SrCuZn$_{3}$ (Cmcm) was studied in DFT (PBEsol), where its cell volume per atom equals 18.9 A^3/atom.
Within MACE-MPA-0 (machine-learned potential), Fe4CoGa (Cm) is found to have a cell volume per atom of 12.1 A^3/atom.
Ba2TeH2 (I4/mmm) was studied in HSE06 hybrid DFT, where its cell volume per atom equals 26.8 A^3/atom.
Ni$_{6}$CuAgAl$_{4}$ (I4/mmm) was studied in DFT-LDA, where its cell volume per atom equals 11.5 A^3/atom.
Cs$_{2}$HfCl$_{5}$I (I4mm) was studied in r2SCAN meta-GGA, where its cell volume per atom equals 34.8 A^3/atom.
Within HSE06 hybrid DFT, Mg$_{3}$Y$_{3}$Au$_{2}$Ag (P$\bar{6}$2m) is found to have a cell volume per atom of 23.1 A^3/atom.
Within DFT (PBEsol), Zr$_{2}$CoNiGe$_{2}$ (P$\bar{4}$m2) is found to have a cell volume per atom of 15.3 A^3/atom.
Hf$_{4}$RuCo (P4/mmm) was studied in MACE-MPA-0 (machine-learned potential), where its cell volume per atom equals 18.2 A^3/atom.